Calculated properties

We ran PBE on the (1 1 0) face of InLiO (space group P4/mmm) (d_slab = 8.6 Å) and found that its average nearest-neighbour interatomic distance is 2.118 Å, its separation of the film's two opposite outermost atomic planes is 7.037 Å and its min. internuclear distance is 1.974 Å.
When the (101̄0) face of NaBaP (space group P6̄2m) (d_slab = 13.6 Å) is calculated with B3LYP, the calculated bandgap energy is 1.45 eV.
We ran r²SCAN on the (112̄0) face of ordered InP₀.₅As₀.₅ (space group R3m) (d_slab = 6.4 Å) and found that its calculated lowest direct band-gap energy E_dir is 1.153 eV.
When a bismuth substitutional on germanium (Bi_Ge) in Ge₂SiN₄ (space group I4̄2d) (1 in every 8 substituted) is calculated with B3LYP (remark: doubtful: the k-mesh, or the interpolation on it, may be too coarse), the calculated widest gap in the density of states around EF is 1.081 eV, the calculated energy gap between occupied and unoccupied states is 0.000 eV, the M_tot per cell is 0.500 μ_B and the largest single-site spin moment (m_max) is 0.086 μ_B.